Q: What does DFT (PBE) give for the (110) surface plane of tetragonal AgGaS2 (d_slab = 6.1 Å)?
A: The surface energy is 0.36 J/m².

Task: estimate the DFT (PBE) result for the (110) surface plane of B2 CoFe (d_slab = 4.0 Å) (remark: doubtful: it includes the strain energy of another functional's geometry).
Answer: surface energy 2.23 J/m²

Q: What does MACE-MPA-0 (machine-learned potential) give for the (010) surface of TiTaSi4 in Amm2 (7.1 Å film)?
A: The surface energy is 2.12 J/m².

Q: What does DFT (PBEsol) give for the (001) surface plane of NaCl-type ScSe (d_slab = 8.1 Å)?
A: The surface energy is 0.48 J/m².

Task: estimate the DFT-LDA result for the (10-10) surface of wurtzite GaSb in P63mc (11.2 Å film) (remark: doubtful: it includes the strain energy of another functional's geometry).
Answer: surface energy 0.57 J/m²

Q: What does DFT (PBEsol) give for the (111) surface of W in Im-3m (10.9 Å film)?
A: The surface energy is 3.85 J/m².
In experiments on W (bcc, Im-3m), the mean surface energy is 2.8 J/m².

Task: estimate the PET-OMat-S (machine-learned potential) result for the (100) surface of Co2GeSi in P21 (9.1 Å film).
Answer: surface energy 1.41 J/m²

Task: estimate the SevenNet-l3i5 (machine-learned potential) result for the (100) surface of RuCo2 in C2/m (9.0 Å film).
Answer: surface energy 2.94 J/m²

Task: estimate the DFT-LDA result for the (11-20) surface of Ga3P2Sb in P3m1 (4.0 Å film).
Answer: surface energy 0.61 J/m²

Task: estimate the DFT (PBEsol) result for the (11-20) surface plane of LiNbO3-type LiTaO3 (d_slab = 10.3 Å).
Answer: surface energy 1.34 J/m²

Q: What does DFT-LDA give for the (0001) surface plane of hexagonal La2O3 (d_slab = 6.0 Å)?
A: The surface energy is 0.96 J/m².

Task: estimate the DFT (PBE) result for the (110) surface plane of Ti2MoAl in No. 225 (d_slab = 6.7 Å) (remark: doubtful: it includes the strain energy of another functional's geometry).
Answer: surface energy 2.07 J/m²

Q: What does MACE-MPA-0 (machine-learned potential) give for the (100) surface plane of TiNbO4 in No. 65 (d_slab = 6.6 Å)?
A: The surface energy is 0.51 J/m².

Task: estimate the r2SCAN meta-GGA result for the (0001) surface plane of Li3Al2 in No. 166 (d_slab = 9.4 Å) (remark: doubtful: it includes the strain energy of another functional's geometry).
Answer: surface energy 2.05 J/m²

Q: What does DFT (PBE) give for the (001) surface plane of MnP-type PtSi (d_slab = 6.0 Å)?
A: The surface energy is 1.40 J/m².

Q: What does r2SCAN meta-GGA give for the (11-20) surface of RuPt in P-6m2 (8.2 Å film)?
A: The surface energy is 2.45 J/m².